First-principles data

Crystal	Space group	Functional	Atomic volume [Å³/atom]
tetragonal CsRbF2	P4/mmm	GGA-PBE	26.4